First-principles data

compound	space group	case	method	remark	magnetic moment [μ_B/atom]
Al2Cu4MnMg	#123	on the lattice of MgMnCu4Zn2	DFT (PBEsol)	-	0.0
VPt2S4Te2	C2/m	-	DFT-LDA	-	0.1
Ag3CoTi4	#123	-	DFT (PBEsol)	doubtful: it relaxed to a cell whose proportions differ from the given one's by over 8%	0.0
Fe9O10	#2	-	vdW-DF-C09	not the ground state	2.0
InCo2	#12	-	DFT (PBEsol)	-	0.9
CrPdTe4	#10	-	vdW-DF-cx	-	0.4
Mn3Si	Pm-3m	on the lattice of Mn3Ge	DFT-LDA	-	1.1
Ni7PdPtFe3	#47	-	DFT (PBEsol)	-	1.1
CeAuGe	P63mc	-1.6% biaxial strain in the (11-20) plane	r2SCAN meta-GGA	-	0.3
VK2Br6	#225	spins alternating (001) planes	vdW-DF-cx	-	0.0
Co3FeGe	#63	at 4 GPa	r2SCAN meta-GGA	-	1.5
V3AlC2N2	#187	-	DFT (PBEsol)	-	0.1